First-principles data

At the rSCAN level, a nanosheet of PtTeS shows an EA of 4.48 eV. At the PW91 level, the (11-20) surface plane of InAlP2 (P3m1, trigonal) (18.0 Å thick) shows an EA of 3.98 eV. According to vdW-DF-C09, a nanosheet of SnMoO5 (P21/m, monoclinic) (layer count 1) has an EA of 5.83 eV. At the GGA-PBE level, a nanosheet of zirconium disulfide (ZrS2) shows an EA of 5.25 eV. According to r²SCAN, the (100) surface of In3P2As (Imm2) (6.3 Å film) has an EA of 4.46 eV. At the PBE+D3(BJ) level, a nanosheet of antimony(III) telluride (Sb2Te3) (R-3m, rhombohedral) (layer count 1) shows an EA of 4.14 eV. According to GGA-PBEsol, the (100) surface plane of LiSbF2Br2 (Pmn21, orthorhombic) (5.9 Å thick) has an EA of 3.80 eV. At the DFT-LDA level, the (010) surface of TaNbO5 (P21/m) (7.7 Å film) shows an EA of 4.38 eV. At the GGA-PBE level, the (010) surface plane of Ti2SiTe6 (C2/m, monoclinic) (3.6 Å thick) shows an EA of 4.72 eV. At the GGA-PBE level, the (110) surface plane of chalcopyrite magnesium silicon arsenide (4.2 Å thick) shows an EA of 4.24 eV. According to GGA-PBEsol, the (110) surface plane of zircon-type lutetium orthovanadate (I41/amd, tetragonal) (4.9 Å thick) has an EA of 4.67 eV. At the GGA-PBEsol level, the (010) surface of Sc2GaN3 (Immm) (6.8 Å film) shows an EA of 3.12 eV.